{"formula": "hexagonal CSi", "sg": "P6₃mc", "case": "substitutional As on the Si site at the C core of the basal 90° Shockley partial dislocation, 4H polytype, Burgers vector 1/3⟨1-100⟩, line along ⟨11-20⟩, glide plane (0001), core structure: glide set, with the single-period reconstruction, one defect per 12.3 Å of line", "xc": "r²SCAN", "remark": "not checked against measurements", "(+1/-1) transition level above the bulk valence band maximum for the defect at the dislocation core [eV]": 1.83}
{"formula": "cubic AsGa", "sg": "F4̄3m", "case": "vacancy on the Ga sublattice at the Ga core of the perfect 60° dislocation, Burgers vector 1/2⟨110⟩, line along ⟨110⟩, glide plane (111), core structure: glide set, with a 5/7 ring and a single period, one defect per 16.0 Å of line", "xc": "HSE06 on r2SCAN geometries", "remark": "not checked against measurements; includes the potential of a charged line, which depends on the cell", "(0/-1) transition level above the bulk valence band maximum for the defect at the dislocation core [eV]": 0.40}
{"formula": "cubic InP", "sg": "F4̄3m", "case": "substitutional O on the P site at the In-core undissociated 60° dislocation, Burgers vector 1/2⟨110⟩, line along ⟨110⟩, glide plane (111), core structure: glide set, with a 5/7 ring and a single period, one defect per 16.7 Å of line", "xc": "HSE06 on r2SCAN geometries", "remark": "not checked against measurements; includes the potential of a charged line, which depends on the cell", "(+1/0) transition level above the bulk valence band maximum for the defect at the dislocation core [eV]": 0.81, "(0/-1) transition level above the bulk valence band maximum for the defect at the dislocation core [eV]": 0.93}
{"formula": "Si", "sg": "Fd-3m", "case": "interstitial Zr at the 30° Shockley partial, Burgers vector 1/6⟨112⟩, line along ⟨110⟩, glide plane (111), core structure: glide set, with its core atoms paired along the line, one defect per 15.4 Å of line", "xc": "r²SCAN", "remark": "not checked against measurements", "(+1/0) transition level above the bulk valence band maximum for the defect at the dislocation core [eV]": 0.44, "+1/0 charge-state transition energy in the bulk crystal, away from the dislocation, referenced to the bulk valence band edge [eV]": 0.64, "0/-1 charge-state transition energy in the bulk crystal, away from the dislocation, referenced to the bulk valence band edge [eV]": 0.70}